Computed values

DFT (r2SCAN) predicts that YGa4ScN6 [C2/m] has an electron effective mass m* of 0.17 m_0.
DFT (r2SCAN) gives Zr$_{\mathrm{Ti}}$ in WTiC$_{2}$ [#25] (on 1 of 8 sublattice sites) a unit-cell edge length a of 2.794 Å, a unit cell dimension b of 2.969 Å, a unit-cell parameter c of 5.196 Å, a mean distance between the dopant and its 6 nearest neighbours of 2.320 Å and a relative change in volume per atom of 1.548 %.
DFT (r2SCAN) gives the (100) surface of V3Co7 [C2/m] (6.2 Å film) (remark: doubtful) a surface energy γ of 2.3 J/m2.
HISS gives the (110) MgSc$_{5}$Ni$_{4}$ surface [#123] (slab thickness = 8.9 Å) a computed band gap of 0.0 eV.